Calculated properties

According to HSE06 hybrid DFT, Al on Hf's site next to Al on Hf's site in HfO2 [Pca21] (charge -1, spin 1/2, about C1 symmetry, nucleus: O with 1 Al at 1.87 Å and 2 Hf at 2.15 to 2.26 Å, 2.85 Å from the atom with the most spin) (remark: this charge is never the stable one; the electron may be partly the host's own) has an isotropic part of the ¹⁷O hyperfine tensor of -6.20 MHz, a ¹⁷O dipolar hyperfine coupling T (A∥ = a_iso + 2T) of -5.47 MHz, a ¹⁷O CQ of 2.74 MHz, an electric field gradient asymmetry parameter of 0.83, an integrated spin magnetization in the atom's Voronoi volume of 0.030 electrons and a s-orbital spin population in the atom's PAW sphere of 0.001 electrons.